Compound	Case	Theory	Remark	Result
amorphous indium-zinc oxide (1:3 In:Zn)	O atom (bonded to 1 In and 2 Zn; 3.27 Å from the defect) at an O vacancy holding one H (charge +1; as H on metal; the missing O was bonded to 4 Zn; nearest metals Zn at 1.9 Å, Zn at 2.0 Å, Zn at 2.1 Å, Zn at 2.7 Å and Zn at 3.4 Å)	LAK on r2SCAN geometries	such values missed their lab check; a learned potential made the glass	quadrupole coupling C_Q of ¹⁷O 3.45 MHz
amorphous mixed oxide of indium, gallium and zinc in the atomic proportions 3:1:1	O atom (bonded to 2 In and 1 Ga; 3.19 Å from the defect) at an O vacancy holding two H (charge +2; as one H on metal and a hydroxyl; the missing O was bonded to 3 In and 1 Zn; nearest metals In at 2.1 Å, In at 2.2 Å, Zn at 2.7 Å, In at 2.7 Å and Zn at 2.9 Å)	HSE06 on r2SCAN geometries	such values missed their lab check; a learned potential made the glass	quadrupole coupling C_Q of ¹⁷O 5.68 MHz
amorphous indium-zinc oxide (1:2 In:Zn)	O atom (bonded to 1 In and 2 Zn; 2.95 Å from the defect) at an O vacancy holding two H (charge +2; as one H on metal and a hydroxyl; the missing O was bonded to 2 In and 2 Zn; nearest metals Zn at 1.9 Å, In at 2.4 Å, Zn at 2.7 Å, In at 2.7 Å and Zn at 3.1 Å)	LAK on r2SCAN geometries	such values missed their lab check; a learned potential made the glass	quadrupole coupling C_Q of ¹⁷O 3.17 MHz
amorphous mixed oxide of indium, gallium and zinc in the atomic proportions 1:4:1	O atom (bonded to 2 Ga and 1 Zn; 2.71 Å from the defect) at an O vacancy holding one H (charge +1; as H on metal; the missing O was bonded to 3 Ga and 1 Zn; nearest metals Ga at 1.8 Å, Ga at 2.0 Å, Ga at 2.4 Å, Zn at 2.6 Å and Ga at 3.6 Å)	LAK on r2SCAN geometries	such values missed their lab check; a learned potential made the glass	quadrupole coupling C_Q of ¹⁷O 4.61 MHz
amorphous mixed oxide of indium, gallium and zinc in the atomic proportions 3:2:1	O atom (bonded to 1 In, 1 Ga and 1 Zn; 2.68 Å from the defect) at interstitial H (charge -1; as H on metal; nearest metals In at 1.9 Å, In at 1.9 Å, Zn at 2.3 Å, In at 2.7 Å and Ga at 3.3 Å)	r2SCAN meta-GGA	such values missed their lab check; a learned potential made the glass; usually not the lowest form at this charge	quadrupole coupling C_Q of ¹⁷O 5.06 MHz; field-gradient asymmetry η 0.49
amorphous mixed oxide of indium, gallium and zinc in the atomic proportions 5:1:3	O atom (bonded to 3 In and 1 Zn; 2.38 Å from the defect) at interstitial H (charge -1; as a hydroxyl; nearest metals Zn at 2.6 Å, Zn at 2.6 Å, In at 2.6 Å, In at 2.6 Å and Ga at 2.7 Å)	HSE06 on r2SCAN geometries	such values missed their lab check; a learned potential made the glass; metals trap two of the electrons, and in HSE06 such forms are almost never as stable as charge +1; includes a lasting rearrangement of the glass	quadrupole coupling C_Q of ¹⁷O -2.13 MHz
amorphous Ga-Zn oxide (Ga:Zn = 1:2)	O atom (bonded to 2 Ga and 1 Zn; to 2 Ga and 2 Zn without the defect; 3.90 Å from the defect) at an O vacancy holding one H (charge -1; as H on metal; the missing O was bonded to 1 Ga and 3 Zn; nearest metals Zn at 1.3 Å, Ga at 1.7 Å, Zn at 2.0 Å, Zn at 2.1 Å and Zn at 3.2 Å)	LAK on r2SCAN geometries	such values missed their lab check; a learned potential made the glass; it may ionize in a larger cell; metals trap two of the electrons, and in HSE06 such forms are almost never as stable as charge +1	quadrupole coupling C_Q of ¹⁷O 4.42 MHz
amorphous mixed oxide of indium, gallium and zinc in the atomic proportions 2:3:1	O atom (bonded to 1 In and 2 Ga; to 1 In, 2 Ga and 1 Zn without the defect; 2.62 Å from the defect) at an O vacancy with one H 6.0 Å away (charge -1; as H on metal; the missing O was bonded to 1 In and 2 Ga; the metals nearest to the vacant site are In at 2.0 Å, Zn at 2.3 Å, Ga at 2.5 Å, Ga at 3.0 Å and In at 3.1 Å)	r2SCAN meta-GGA	such values missed their lab check; a learned potential made the glass; it may ionize in a larger cell; metals trap two of the electrons, and in HSE06 such forms are almost never as stable as charge +1	quadrupole coupling C_Q of ¹⁷O 4.04 MHz; field-gradient asymmetry η 0.17